We ran r²SCAN on Mn2TiO6 in P1 and found that its bulk modulus is 180 GPa.

When Lu₂Ta₃N₄ in P6₃/mmc is calculated with r²SCAN, harmonic, the upper limit of the r2SCAN phonon spectrum is 654 cm^-1, the lowest cell-doubling phonon frequency (r2SCAN, negative if imaginary) is 12 cm^-1 and the r2SCAN upper-to-lower edge frequency ratio of the lowest phonon band gap (1 if no gap) is 1.76.

We ran r²SCAN+U on AgCu₃O₂ in R3̄m (temperature: 300) and found that its c-axis lattice thermal conductivity at 300 K from the Boltzmann transport equation with r2SCAN+U is 3.21 W/(m·K).

When TiW3N6 in P63/mcm is calculated with r²SCAN, the modulus of rigidity is 141 GPa and the Young modulus is 353 GPa.

When Mg6NbO8 in Cmmm is calculated with G0W0@r²SCAN, the calculated E_g (G0W0, target gap for shifting the spectrum) is 2.62 eV and the calculated G₀W₀ quasiparticle band gap is 2.62 eV.

When RuWO₄ in Pnc2 is calculated with r²SCAN+U, the mass density is 9.14 g/cm³ and the density of states at the Fermi level is 0.146 per eV per atom.

When Mn₃Fe₄Co₈Ga in P4/mmm is calculated with r²SCAN, the total magnetic moment per atom is 2.04 Bohr magnetons per atom.

We ran G0W0@r²SCAN on Li3Zn5Al3 in P3m1 (start: r²SCAN) and found that its inelastic lifetime τ of 2 eV electrons in the G0W0 approximation is 11.1 fs, its mean free path for inelastic scattering of 2 eV electrons at the G0W0 level is 9.7 nm, its G0W0 quasiparticle lifetime of holes 2 eV below the Fermi level is 6.2 fs, its G0W0 hole inelastic mean free path at 2 eV is 5.0 nm and its mean free path for inelastic scattering of 5 eV electrons at the G0W0 level is 2.3 nm.